The reaction O(surface) + H2S(g) → S(surface) + H2O(g) on initially bare monoclinic ZrO2(-111), after replacing 1.5 O per nm² by S (1.33 nm² cell) was studied in HSE06//r2SCAN+rVV10 (remark: not checked against measurements), where its mean energy of reaction for building up this coverage from zero equals -0.47 eV and its incremental reaction energy, averaged from 0.8 per nm² up to this coverage equals -0.39 eV. H3O⁺-promoted Si–N hydrolysis of the hydrogen-rich nitride or polysilazane cluster model SiH3-NHSiH3 in water (1 M etchant, 3 more waters treated explicitly, associative channel) was studied in LC-ωPBE-D3(BJ)/SMD//B3LYP-D4 (remark: this method missed its lab check), where its reactant-complex free energy at 25 °C, referenced to the free reactants equals 31.4 kJ mol⁻¹, its free energy of the adduct intermediate relative to the isolated reactants at 25 °C equals 12.8 kJ mol⁻¹ and its ΔG(separated reactants → product complex) at 25 °C equals -23.3 kJ mol⁻¹. Hf0.5Zr0.5O2 in the tetragonal P42/nmc structure with Gd replacing 6.25% of the cations, charge-balanced by vacancies on 1.56% of the O sites (Hf15Zr15Gd2O63 SQS supercell, one configuration, matched to the polar phase's (001) plane at +1% biaxial strain, own lowest-energy orientation) was studied in GGA-PBEsol (remark: the same calculation in r2SCAN+rVV10 missed its lab check; the tetragonal cell is distorted, and is tetragonal only on average), where its film energy relative to the polar orthorhombic phase (Pca2_1) film equals 25.4 meV per formula unit. the reaction Hacac* → acac* + H* on Al/Ir-terminated IrAl(110) (Hacac: acetylacetone (enol), acac: acetylacetonate) was studied in optB88-vdW//rev-vdW-DF2 (remark: the same calculation in rev-vdW-DF2 missed its lab check), where its energy barrier for the surface reaction from the adsorbed initial state equals 0.39 eV and its E_TS − E(gas-phase reactant) equals -1.14 eV. Within harmonic transition-state theory on rev-vdW-DF2, the reaction SiO* → O* + Si* on Si-terminated PtSi(011) (axes b < a < c) (remark: this method missed its lab check on barriers; the surface itself rearranges) is found to have a log10 of the reverse reaction rate per site in s⁻¹ at unit coverages and 300 °C of 11.4. A C atom (bonded to 3 H and C; one of 3 alike) of gaseous triethoxoantimony (Sb(OEt)3) (free molecule) was studied in PBEsol ΔSCF on r2SCAN+rVV10 geometries (remark: its lab check passed, but lacked some of these elements), where its C 1s core-electron binding energy (CEBE) relative to vacuum after calibration to a single measured line equals 290.47 eV and its ΔE_B(C 1s) relative to C bound to 4 H in CH4(g) equals -0.37 eV. the aqueous cleavage of the Si-O bond of SiF2-O in the ring SiF2O(SiH2O)3 (a cluster model of SiO2) by HF with H3O⁺ (3 more waters included explicitly, 1 mol dm⁻³ etchant with its components already associated, proceeds associatively) was studied in ωB97M-V/C-PCM//B3LYP-D4 (remark: this method missed its lab check; the change with temperature is unreliable), where its log10 of the pseudo-first-order Eyring rate constant per bond in s⁻¹ at 80 °C and 1 mol/L preassociated etchant equals 0.2. The etch step (*O)HfF3 + HF(g) + H2O(g) → *OH + HfF4(g) + H2O(g) (HF breaking the last Hf-O back bond, with H2O as the proton's relay; once the site has reacted with 2 HF; Hf in place of the reacting Si atom; the site also has a dative bond to *OH) on α-cristobalite SiO2(101) with 4.9 single silanols per nm² (1.63 nm² cell) was studied in r2SCAN+rVV10 (remark: not checked against measurements; a lower adsorbed state, with the proton already passed, may exist; the reference surface relaxed to a lower form), where its coadsorption energy E_coads of both reactant molecules (negative = bound) equals -1.48 eV. HfCl4 adsorbed on amorphous Si3N4 with 4.3 NH2 and 4.3 NH per nm² (1.16 nm² cell, gas at 10 Pa) was studied in transition-state theory on HSE06-D3(BJ)//r2SCAN+rVV10 (remark: not checked against measurements; one patch of a glass that a learned potential made; the slab has a lower form), where its lg θ_eq for molecular adsorption at 250 °C, with no reactions considered equals 0.0. Within LDA, wurtzite AlN alloyed with Sc at 16.7% of the cation sites ((0001) epitaxial film, -2% biaxial strain, alloy modeled by one Al40Sc8N48 SQS) (remark: not checked against measurements) is found to have a √(C_33^D/ρ) of 10.11 km/s. the transition state of the gas-phase reaction HfCpCl3 + SiH3OH → Hf(OSiH3)Cl3 + CpH (singlet path; second reactant: a molecular model of a lone silanol, in its smallest model; surface modeled: silica) was studied in ωB97X-D3(BJ), where its magnitude of the imaginary vibrational frequency equals 1176 cm-1 and its overall charge on the first reactant's atoms by Hirshfeld (stockholder) partitioning equals 0.05 e. Within LAK + Boltzmann transport with a constant relaxation time, intermetallic Sr3Au2 (R-3, #148) (cell and coordinates from the r²SCAN meta-GGA) (remark: the same calculation in r2SCAN missed its lab check on Hall coefficients for a constant mean free path; the mean Hall coefficient's sign depends on the scattering that is assumed) is found to have a weak-field ordinary Hall coefficient at 295 K with the magnetic field along the a axis of -5.62 ×10⁻¹⁰ m³/C, a low-field ordinary Hall coefficient R_H at 295 K for B ∥ c of -1.03 ×10⁻¹⁰ m³/C and an orientationally averaged weak-field ordinary Hall coefficient at 295 K of -4.09 ×10⁻¹⁰ m³/C. Within LAK on r2SCAN geometries, an O atom (neighbours Ga at 1.96 Å (which has 4 O), Ga at 2.00 Å (5 O), Zn at 2.01 Å (4 O), In at 2.31 Å (6 O); 2.58 Å from the defect) at interstitial H (charge 0; as H on metal; nearest metals Zn at 1.9 Å, Zn at 1.9 Å, In at 2.8 Å, In at 3.0 Å and Ga at 3.2 Å) in amorphous In-Ga-Zn-O (In:Ga:Zn = 2:3:1) (remark: a learned potential made the glass; this form is never the stable one in HSE06) is found to have a N_s↑ − N_s↓ in the atom's PAW sphere of 0.004 electrons and a p contribution to the atom's net spin in its projector augmented-wave (PAW) sphere of 0.078 electrons. the second transition state for cleavage of the Ga–As bond in the GaAs cluster model Ga(OH)2(H2O)-AsH2 by OH⁻ in water (3 further explicit waters, etchant at 1 mol/L, hydrolysis; at this point: H transfer) was studied in ωB97M-V/SMD//B3LYP-D4, where its intrinsic atomic orbital (IAO) charge on the Ga center equals 1.36 e and its IAO charge on the leaving As equals -0.44 e. An O atom (bonded to 4 Ga at 1.91 to 2.23 Å) in amorphous Ga2O3 (defect-free, quenched sample 2) was studied in HSE06 on r2SCAN geometries (remark: such values missed their lab check; a learned potential made the glass), where its ¹⁷O NMR quadrupolar coupling parameter C_Q equals -2.14 MHz. Cl⁻ formation from gaseous BCl2(NCO) by electron-induced ion-pair dissociation, leaving BCl(NCO)⁺ was studied in CCSD(T)//ωB97X-D3(BJ) (remark: not checked against measurements), where its thermochemical threshold at 0 K equals 8.49 eV. Within r²SCAN, a free-standing [110] nanowire (d = 0.82 nm) of Ir (Fm-3m, #225) (longitudinal transport at 300 K, 10 atoms per period, from projections onto atom-centered spheres) (remark: magnetic here, unlike the bulk, perhaps spuriously; functionals differ widely on its moments) is found to have a ballistic conductance fraction at undercoordinated sites of 81.0 %. Within r2SCAN on HSE06 geometries, hydrogen in an interstitial position adjacent to hydrogen in an interstitial position (H(i)–H(i)) in polar orthorhombic HfO2 (Pca21, #29) (charge +1, spin 1/2, about C1 symmetry, nucleus: O with 4 Hf at 2.11 to 2.29 Å, 2.66 Å from the atom with the most spin) (remark: this charge is never the stable one; the electron may be partly the host's own) is found to have an electric quadrupole interaction constant eQV_zz/h of O-17 of 1.02 MHz and an atomic spin population (Voronoi partitioning) of 0.071 electrons. Within HSE, a vacant phosphorus site (VP) in cubic GaP (charge 0, spin 1/2, about Cs symmetry, nucleus: Ga with 3 P at 2.38 to 2.48 Å, 3.64 Å from the atom with the most spin) (remark: this charge is never the stable one; the isotropic part lacks core polarization) is found to have a gallium-69 contact hyperfine constant of 783 MHz and a Ga-69 dipolar hyperfine constant A_dip (A∥ = A_iso + 2A_dip) of 24.3 MHz. Within HISS, the F-for-O substitution in amorphous In-Ga oxide with 1 In to every 1 Ga (O site, first coordination shell in the undefected structure: 2 Ga (1.88, 1.93 Å) + 1 In (2.17 Å)) (remark: a learned potential made the glass; not checked against measurements; one site in one model; includes a lasting rearrangement of the glass) is found to have an energy of reaction of ½F2 with the oxygen vacancy of charge 0 to give a filled site of charge +1 (Fermi level at the bottom of the conduction band, negative if energetically favourable) of -5.13 eV and an energy of reaction of ½F2 with the oxygen vacancy of charge +2 to give a filled site of charge +1 (Fermi level at the bottom of the conduction band, negative if energetically favourable) of -5.04 eV. Within transition-state theory on ωB97M-V, the gas-phase reaction Ir(acac)(chd) + H2 → IrH(chd) + Hacac (acac: acetylacetonato, chd: 1,3-cyclohexadiene) (remark: not checked against measurements; the saddle lies below the separated products; oxidative addition wasn't searched) is found to have a log10(k′/s⁻¹), with k′ the pseudo-first-order rate constant at 100 Pa co-reactant and 200 °C of -8.3, a log10(k′/s⁻¹), with k′ the pseudo-first-order rate constant at 100 Pa co-reactant and 300 °C of -6.2 and a log10(k′/s⁻¹), with k′ the pseudo-first-order rate constant at 100 Pa co-reactant and 400 °C of -4.6. the reaction Ta(NH)I* → TaI* + NH* on N-terminated ε-TaN(10-11) was studied in RPBE//rev-vdW-DF2 (remark: the saddle has no imaginary mode on a rigid slab), where its energy barrier for the surface reaction from the adsorbed initial state equals 0.95 eV. Within r²SCAN, sulfur at the silicon position (SSi) in 4H-SiC (P63mc, #186) (ground-state structure at each charge state q) (remark: not checked against measurements) is found to have a lowest eigenvalue of the elastic dipole tensor in charge state 0 (positive for lattice expansion) of -2.3 eV, a second-largest principal component of the elastic dipole tensor for charge state 0 (positive if the defect expands the lattice) of 1.4 eV and a highest principal component of the elastic dipole tensor, P_max (charge state 0, positive for expansion of the host) of 18.0 eV. gaseous VOF2⁻ (triplet, anion of: difluorooxovanadium) was studied in B2GP-PLYP-D3(BJ)//ωB97X-D3(BJ) (remark: the singlet is spin-contaminated, so the true gap may differ much), where its E_el(S = 0) − E_el(S = 1) equals 0.33 eV.